compound; space group; system; theory; remark; result
MoP; P-6m2; free-standing 0.48 nm diameter [0001] nanowire, 4 atoms per repeat, as Mo2P2; PBEsol on rescaled r²SCAN geometries; partly reconstructed from the ideal cut; smeared DOS at EF (Fermi level inside the gap) 0.0037 states/(eV atom)
Al3Ti; I4/mmm; random vacancies on the Ti sublattice, D022 structure, 3.1 per 100 lattice sites, or 12% of the Ti sites; r²SCAN on PBEsol geometries; -; Fermi-level DOS per atom 0.40 states/(eV atom)
Ag; Fm-3m; suspended 0.48 nm diameter [110]-oriented nanowire, 3 atoms per repeat; RPBE on rescaled r²SCAN geometries; -; Fermi-level DOS per atom 0.603 states/(eV atom)
RuAl; Pm-3m; random distribution of S on the Al sublattice, 11.8 per 100 lattice sites, or 24% of the Al sites; DFT-PBEsol; -; Fermi-level DOS per atom 0.35 states/(eV atom)
Pd2Si; P-62m; randomly placed Si atoms on Pd sites, 5.8 per 100 lattice sites, or 9% of the Pd sites; r²SCAN on PBEsol geometries; "many defects may have changed form on relaxing; a cell changed shape, which a film might not allow"; Fermi-level DOS per atom 0.24 states/(eV atom)
Al3Zr; I4/mmm; randomly placed Al vacancies, D023 structure, 5.8 per 100 lattice sites, or 8% of the Al sites; LDA on PBEsol geometries; -; Fermi-level DOS per atom 0.38 states/(eV atom)
NiSi2; Fm-3m; random vacancies on the Si sublattice, 12.1 per 100 lattice sites, or 18% of the Si sites; r²SCAN on PBEsol geometries; not fully relaxed; Fermi-level DOS per atom 0.29 states/(eV atom)
WC; P-6m2; randomly placed S atoms on C sites, 2.9 per 100 lattice sites, or 6% of the C sites; DFT-PBEsol; -; Fermi-level DOS per atom 0.11 states/(eV atom)
a-Mo35Al65; -; melt-quenched; r²SCAN on PBEsol geometries; a learned potential made the glass; g(EF) 0.44 states/(eV atom)
W2N; I41/amd; random distribution of H on the N sublattice, 3.1 per 100 lattice sites, or 9% of the N sites; DFT-PBEsol; -; Fermi-level DOS per atom 0.50 states/(eV atom)
Os; P63/mmc; suspended 0.46 nm diameter [0001]-oriented nanowire, 5 atoms per repeat; DFT-r2SCAN; "the relaxation wasn't fully converged; magnetic here, unlike the bulk, perhaps spuriously; functionals differ widely on its moments; a lower magnetic state may have been missed"; Fermi-level DOS per atom 0.764 states/(eV atom)
IrAl; Pm-3m; random distribution of Cu on the Al sublattice, 2.8 per 100 lattice sites, or 6% of the Al sites; LDA on PBEsol geometries; -; Fermi-level DOS per atom 0.17 states/(eV atom)
CuAl2; I4/mcm; freestanding 0.99-nm-thick (110)-oriented thin film, 9 atomic layers, both faces Al-terminated and cut 1.35 Å above the next Al layer; DFT-r2SCAN; -; Fermi-level DOS per atom 0.364 states/(eV atom)
Ta; Im-3m; suspended 0.83 nm diameter [110]-oriented nanowire, 14 atoms per repeat; PBEsol + non-self-consistent spin-orbit coupling on rescaled r²SCAN geometries; functionals differ widely on its moments; Fermi-level DOS per atom 1.31 states/(eV atom)
a-Ti36W54N10; -; melt-quenched; r²SCAN on PBEsol geometries; "its elements have begun to separate, so it may depend on the cell's size; a learned potential made the glass"; g(EF) 0.77 states/(eV atom)
MoSi2; I4/mmm; free-standing 1.17 nm thick (001) film, 9 atomic layers, both faces Si-terminated and cut 1.29 Å above the next Mo layer, with 9.7 O atoms/nm² adsorbed in an ordered layer on the top face; DFT-r2SCAN; partly reconstructed from the ideal cut; electronic density of states D(EF) per atom of the conducting material 0.210 states/(eV atom)
Co; Fm-3m; freestanding 1.21-nm-thick (100)-oriented thin film, 7 atomic layers; DFT-PBEsol; -; Fermi-level DOS per atom 1.21 states/(eV atom)
CuAl; C2/m; antisite mixing between the sublattices, long-range order parameter 0.90, where 1 is ordered and 0 random; r²SCAN on PBEsol geometries; -; "Fermi-level DOS per atom 0.20 states/(eV atom); energy per atom relative to the perfect crystal 0.031 eV atom⁻¹"
Rh; Fm-3m; free-standing 0.67 nm thick (110) film, 5 atomic layers, with 9.8 Cl atoms/nm² adsorbed in an ordered layer on the top face; DFT-r2SCAN; "magnetic here, unlike the bulk, perhaps spuriously; functionals differ widely on its moments"; electronic density of states D(EF) per atom of the conducting material 1.40 states/(eV atom)
Nb; Im-3m; suspended 0.65 nm diameter [100]-oriented nanowire, 6 atoms per repeat; RPBE on rescaled r²SCAN geometries; "functionals differ widely on its moments; its moments gain little, and may vanish with more k-points"; Fermi-level DOS per atom 0.839 states/(eV atom)
TaAs; I41md; freestanding 1.76-nm-thick (001)-oriented thin film, 12 atomic layers, unlike faces with the top one Ta-terminated; DFT-r2SCAN; magnetic here, unlike the bulk, perhaps spuriously; Fermi-level DOS per atom 0.311 states/(eV atom)
Au; Fm-3m; suspended 0.47 nm diameter [100]-oriented nanowire, 4 atoms per repeat; RPBE on rescaled r²SCAN geometries; -; Fermi-level DOS per atom 0.693 states/(eV atom)
Al3Sc; Pm-3m; randomly distributed C interstitials, 12.0 per 100 lattice sites; r²SCAN on PBEsol geometries; -; Fermi-level DOS per atom 0.33 states/(eV atom)
Ru; P63/mmc; freestanding 1.07-nm-thick (0001)-oriented thin film, 5 atomic layers, with 7.9 H atoms/nm² adsorbed in an ordered layer on the top face; PBEsol on rescaled r²SCAN geometries; -; electronic density of states D(EF) per atom of the conducting material 1.12 states/(eV atom)